Calculated properties

r2SCAN+U+rVV10 predicts that NiBr3 (R-3) has an intraband plasma frequency of 1.51 eV, an rms electron group velocity at E_F of 1.53 ×10⁵ m/s, a ρ_0λ product of 36.2 ×10⁻¹⁶ Ω m², a minimum plasma frequency of 0.67 eV, a ħω_p (max) of 1.79 eV and a ρλ product along the best axis of 26.7 ×10⁻¹⁶ Ω m².
r2SCAN+U gives MnO2 (P42/m) a bulk/shear modulus ratio of 2.86, a longitudinal wave speed c_L of 6.36 km/s, a shear wave velocity of 3.11 km/s, an average acoustic velocity of 3.49 km/s, a θ_D of 432 K and a minimum lattice thermal conductivity of 1.2 W/(m K).